Computed values

| Formula | Symmetry | System | Functional | Surface energy [J/m2] |
|---|---|---|---|---|
| OsN2 | Pnnm | (111) surface | r2SCAN meta-GGA | 1.8 |
| BaCeNi2N2 | Pmn21 | (010) surface | r2SCAN meta-GGA | 0.4 |
| (110)-oriented La2P surface | Fm-3m, no. 225 | - | r2SCAN+rVV10 | 1.1 |
| (112)-oriented AuLiO2 surface | I4_122, no. 98 | - | r2SCAN+rVV10 | 1.5 |